Ag₂CaGe₂ (I4/mmm, tetragonal) (relaxed using the r2SCAN functional) was studied in HSE06 + Boltzmann transport with a constant relaxation time (remark: the same calculation in r2SCAN missed its lab check on Hall coefficients for a constant mean free path; the mean Hall coefficient's sign depends on the scattering that is assumed), where its ordinary Hall effect (OHE) coefficient in a weak a-axis magnetic field at 295 K (negative for electrons) equals -1.46 ×10⁻¹⁰ m³/C, its ordinary Hall coefficient R_0 in the low-field limit (T = 295 K, H ∥ c, negative for electrons) equals -0.421 ×10⁻¹⁰ m³/C and its orientationally averaged weak-field ordinary Hall coefficient at 295 K equals -1.11 ×10⁻¹⁰ m³/C.
Within PBEsol on rescaled r²SCAN geometries, an unsupported (111) film with a thickness of 1.15 nm, made of aluminium (Fm-3m, cubic) (slab of 5 atomic layers, ordered F adlayer (7.3 atoms/nm²) on the top surface, 300 K, transport along [10-1]) (remark: not checked against measurements) is found to have a ballistic conductance per unit width for a Fermi level shift of -0.2 eV of 14.2 G₀/nm, a ballistic conductance per unit width for a Fermi level shift of -0.1 eV of 15.0 G₀/nm, a ballistic conductance per unit width for a Fermi level shift of +0.1 eV of 16.5 G₀/nm and a ballistic conductance per unit width for a Fermi level shift of +0.2 eV of 17.0 G₀/nm.